Calculated properties

Compound  Space group  System  Theory  Result
trigonal RbMgSbBr6  P312, trigonal  -  PBEsol+D3  conduction-band effective mass 1.21 m0
orthorhombic CdHg4STe4  Imm2, orthorhombic  (100)-oriented surface, t_film = 9.0 Å  r²SCAN  average nearest-neighbor distance ⟨dNN⟩ 2.685 Å; film thickness measured between the outermost atomic centers 7.579 Å; separation of the closest pair of atoms 2.496 Å